First-principles data

[DFT (r2SCAN)] hexagonal NbN (niobium nitride) in P-6m2, Pt in solid solution, rich limits from the elemental reference phases or the onset of spontaneous vacancy formation, neglecting secondary compound phases (remark: this method missed its lab check): equilibrium Ea for Nb-vacancy-assisted diffusion from the ground-state site, Nb-rich = 5.81 eV, equilibrium Ea for N-vacancy-assisted diffusion from the ground-state site, Nb-rich = 6.78 eV, equilibrium Ea for Nb-vacancy-assisted diffusion from the ground-state site, N-rich = 3.16 eV, equilibrium Ea for N-vacancy-assisted diffusion from the ground-state site, N-rich = 14.75 eV
[r2SCAN+rVV10] amorphous ZrSiO4 network, one Ne atom, at one cell's bottleneck, in a ring of 5 Zr, 4 Si and 9 O atoms, centred 2.06 Å from the nearest atom of the undisturbed glass, closest contact Ne to O 2.34 Å, at the transition state (remark: a learned potential made the glass): harmonic vibrational frequency of the guest's highest mode with the glass atoms frozen = 340 cm-1, harmonic wavenumber ν̃ of the 2nd highest guest mode in a rigid glass matrix = 190 cm-1